Calculated properties

formula & case & functional & remark & result \\
\hline
an extra Mo atom in amorphous SiO2 & Fermi level at mid-gap & DD-PBE0 on r2SCAN geometries & not checked against measurements; a learned potential made the glass & equilibrium charge state 2 e \\
amorphous In-Ga-O with In:Ga = 1:2 & In atom (with a share of the trapped electrons; neighbours O at 2.14, 2.18 and 2.31 Å; nearest metal Ga at 2.70 Å; 3.66 Å from the defect) at interstitial H (charge -1; as a hydroxyl; nearest metals In at 2.6 Å, In at 2.8 Å, Ga at 2.9 Å, Ga at 3.0 Å and Ga at 3.4 Å) & LAK ΔSCF on r2SCAN geometries & not checked against measurements; a learned potential made the glass; metals trap two of the electrons, and in HSE06 such forms are almost never as stable as charge +1; without the cell's charged background, about 0.2 eV higher per unit of positive charge & In 3d binding energy relative to the average for indium in the defect-free film 0.32 eV \\
CH$_2$N* dissociation to HCN* and H* on NiSi(010) with mixed Ni/Si termination (indexed with b < a < c) & - & r2SCAN+rVV10//rev-vdW-DF2 & not checked against measurements & reaction energy with each species adsorbed separately -0.03 eV \\
adsorbed SiH$_2$I$_2$ on tetragonal MoSi$_2$(112) (Si termination, 12.1 O/nm² preadsorbed) & supercell area of 1.24 nm² & rev-vdW-DF2 & the surface itself rearranges; the layer has a lower arrangement that the search missed; may include a further rebuilding of the surface & shortest I–Si bond length between adsorbate and surface 2.89 Å; maximum I-Si bond length within the adsorbate 2.52 Å; maximum Si-H bond length within the adsorbate 1.49 Å \\